Computed values

crystal	system	functional	remark	initial-state W 4f binding-energy shift (relative to the mean line inside the electrode) [eV]
W(110)/a-Al$_{2}$O$_{3}$/W(110) (+6.2 O/nm²)	model's only W atom bonded to nine W and two O in the electrode in a stack	PBEsol on r²SCAN geometries	atoms' shifts narrowly missed their lab check; one small model of the interface; the stack has a lower, rebuilt form	0.21
metal–insulator–metal stack of o-Hf$_{0.5}$Zr$_{0.5}$O$_{2}$ and two W(001) contacts, enriched in oxygen by 6.0 atoms per nm²	model's only W atom bonded to six W and three O in the electrode in a stack	PBEsol on r²SCAN geometries	atoms' shifts narrowly missed their lab check; one small model of the interface; the stack has a lower, rebuilt form	1.00